- InB<sub>2</sub>N<sub>3</sub>, neutral vacant N site in a sheet, 24-atom simulation cell: LDA (remark: doubtful) conduction band minimum below the vacuum level 3.73 eV
- hexagonal indium(II) telluride (space group P6<sub>3</sub>/mmc), two-dimensional crystal, 3-layer: PBE+D3 conduction band minimum below the vacuum level 4.11 eV
- monoclinic Mo<sub>2</sub>SSe<sub>3</sub> (space group P2/m), two-dimensional crystal, 1L: PBE+D3(BJ) (remark: doubtful) conduction band minimum below the vacuum level 3.70 eV
- monoclinic CdZnCl<sub>2</sub>Br<sub>2</sub> (space group Cm), two-dimensional crystal, 1L: SCAN conduction band minimum below the vacuum level 3.41 eV
- Pb<sub>2</sub>Ge<sub>6</sub>S<sub>3</sub>Se<sub>5</sub>, two-dimensional crystal: LDA (remark: doubtful: the k-points may have missed a band edge, or a crossing of bands) conduction band minimum below the vacuum level 3.76 eV
- InGaSeTe (space group Cm), sheet, 2 layers: r2SCAN (remark: doubtful) conduction band minimum below the vacuum level 4.14 eV
- aluminum monophosphide, (110) thin film, thickness of about 8 Å, with substitution of the outermost P by N: PBE conduction band minimum below the vacuum level 4.41 eV
- tetragonal Ba<sub>2</sub>S<sub>3</sub> (space group I4<sub>1</sub>md), (110) surface, 6.5 Å slab: PBEsol conduction band minimum below the vacuum level 2.36 eV